Calculated properties

- pyrite FeS₂ in #205, based on the r2SCAN crystal structure: B3LYP calculated band gap 2.64 eV
- TbInO3 in P63cm: DFT-PBE (remark: 4f levels left out) calculated band gap 2.04 eV
- half-Heusler HfPdSn in F-43m: r2SCAN0 calculated band gap 1.28 eV
- quartz-type GaAsO₄: SCAN calculated band gap 3.97 eV